crystal	space group	functional	lowest direct excitonic transition energy from G₀W₀ and the Bethe–Salpeter equation [eV]	calculated excitonic binding energy entering the optical bandgap [eV]
SrB<sub>4</sub>O<sub>7</sub> (strontium tetraborate)	Pmn2<sub>1</sub>, no. 31	G0W0 with the Bethe-Salpeter equation (from r2SCAN)	9.98	1.22